First-principles data

formula & space group & functional & result \\
\hline
La$_2$Ni$_4$SnAs$_3$ & P$\bar{4}$m2 & DFT-r2SCAN & per-atom electron population of the occupied Sn(5s) states 1.4; centre of gravity of the occupied Sn 5s states with respect to the Fermi energy -7.78 eV; per-atom electron population of the occupied Sn(5p) states 2.7; centre of gravity of the occupied Sn 5p states with respect to the Fermi energy -3.53 eV; per-atom electron population of the occupied As(4s) states 1.6; centre of gravity of the occupied As 4s states with respect to the Fermi energy -11.68 eV \\
Rb$_3$Ti$_3$P$_7$S$_{25}$ & P6$_3$ & r2SCAN+rVV10 & per-atom electron population of the occupied Rb(4p) states 6.0; rubidium 4p band centre (filled states only, valence band top at zero) -10.10 eV; per-atom electron population of the occupied Ti(3d) states 2.6; titanium 3d band centre (filled states only, valence band top at zero) -2.40 eV; per-atom electron population of the occupied P(3p) states 2.8; per-atom electron population of the occupied S(3p) states 4.5 \\